Simulation summary

We ran RPBE-D3//r2SCAN+rVV10 on octafluorocyclobutane adsorbed on hydroxylated rutile SnO2(110), with 4.7 terminal OH and 4.7 bridging OH per nm² (intact molecule, surface coverage 0.78 nm^-2) (remark: not checked against measurements; depends on the slab's thickness) and found that its energy of adsorption, negative when adsorption is favorable is -0.23 eV.
We ran rev-vdW-DF2 on CH3-precovered (6.5 nm⁻²), Si-terminated NbSi2(10-12) with adsorbed Nb(CH3)3Cl2 (cell cross-section 1.53 nm^2) (remark: this method missed its lab check on clean surfaces; the surface itself rearranges; may include a further rebuilding of the surface) and found that its E_ad (negative = bound) is -0.54 eV.
We ran rev-vdW-DF2 on Mo((CH3)3CN)2(N(CH3)2)2 adsorbed on Mo(110) precovered with 9.1 CO per nm² (cell cross-section 1.75 nm^2) (remark: this method missed its lab check on clean surfaces) and found that its E_ad (negative = bound) is -1.23 eV.
When SiH2Cl2 adsorbed on Si-terminated CoSi2(111) precovered with 3.4 (EtCp) per nm² (1.49 nm² cell) is calculated with optB88-vdW//rev-vdW-DF2 (remark: the same calculation in rev-vdW-DF2 missed its lab check on clean surfaces; the layer has a lower arrangement that the search missed), the E_ad (negative = bound) is -0.54 eV.